First-principles data

Calculations on (Lu, Nb)-codoped t-ZrO2 (P42/nmc) with dopants on 3.12% and 3.12% of cation sites, respectively (zero pressure, one Zr30LuNbO64 SQS) with r2SCAN+rVV10 yield an effective coordination number of Lu of 7.5, a mean bond length of Lu of 2.267 Å, an effective coordination number of Zr of 6.7, a mean bond length of Zr of 2.155 Å, an effective coordination number of Nb of 4.3 and a mean bond length of Nb of 1.922 Å.
With r2SCAN+rVV10, we obtain for Lu-doped monoclinic Hf0.5Zr0.5O2 (P21/c) with Lu on 6.25% of cation sites and charge-compensating vacancies on 1.56% of O sites (epitaxially strained to the (001) plane of the polar phase at 0% biaxial strain, in its own lowest-energy orientation, single Hf15Zr15Lu2O63 SQS) an effective coordination number of Lu of 6.3, a mean bond length of Lu of 2.200 Å, an effective coordination number of Hf of 6.7, a mean bond length of Hf of 2.125 Å, an effective coordination number of Zr of 6.6 and a mean bond length of Zr of 2.137 Å.
Calculations on Lu- and Ta-codoped o-Hf0.5Zr0.5O2 (Pca2₁), Lu at 3.12% and Ta at 3.12% of the cation sublattice (zero pressure, one Hf15Zr15LuTaO64 SQS) with r2SCAN+rVV10 yield an effective coordination number of Lu of 6.8, a mean bond length of Lu of 2.227 Å, an effective coordination number of Hf of 6.8, a mean bond length of Hf of 2.133 Å, an effective coordination number of Zr of 6.7 and a mean bond length of Zr of 2.144 Å.
With r2SCAN+rVV10, we obtain for anatase TiO2 co-doped with 1 Lu substituting for Ti and 1 interstitial H per 8 formula units (most stable configuration found, cell and ions fully relaxed, Cm symmetry) (remark: not checked against measurements) an effective coordination number of Lu of 5.8, a largest displacement of Lu from its ideal site of 0.05 Å, a largest displacement of O from its ideal site of 0.67 Å, a mean bond length of H of 0.973 Å, a shortest bond of H of 0.973 Å and an effective coordination number of H of 1.
With r2SCAN+rVV10, we obtain for centrosymmetric orthorhombic (Pbcn) HfO2 with Lu dopants on 3.12% and Ta dopants on 3.12% of the metal sites (zero pressure, one Hf30LuTaO64 SQS) an effective coordination number of Lu of 5.9, a mean bond length of Lu of 2.185 Å, an effective coordination number of Hf of 5.8, a mean bond length of Hf of 2.080 Å, an effective coordination number of Ta of 5.8 and a mean bond length of Ta of 1.989 Å.